Crystal, Symmetry, Theory, Cohesive energy with SOC [eV/atom]
CaTi2IrO8, "Cmmm, no. 65", DFT-r2SCAN, 5.79
C13H10Cl2N2PtS, "P-1, no. 2", r²SCAN+rVV10, 4.99
K3OsN3, "Cmcm, no. 63", DFT-r2SCAN, 3.82
ZnTa2O6, C2/m, DFT-r2SCAN, 6.44
Nb2Pt3S8, Pbam, DFT-r2SCAN, 4.84
Li4CuWO6, C2, DFT-r2SCAN, 4.96
Na6Hf2O7, "P-1, no. 2", DFT-r2SCAN, 5.10
YTaON2, "P1, no. 1", DFT-r2SCAN, 7.05
C14H8Mn2N12W, "P-1, no. 2", r²SCAN+rVV10, 5.33
HfNH, "F-43m, no. 216", DFT-r2SCAN, 5.71
phenacite-type Li2WO4, -, DFT-r2SCAN, 5.57
Na6PtF12, P-1, DFT-r2SCAN, 3.48
Hf2ON2, "C2/m, no. 12", DFT-r2SCAN, 7.29
K3La3PtO8, "R-3m, no. 166", DFT-r2SCAN, 5.20
C6H14Cl2N2O2Pt, "Pc, no. 7", r²SCAN+rVV10, 4.04
Pt(NO3)2, P21/c, r²SCAN+rVV10, 3.88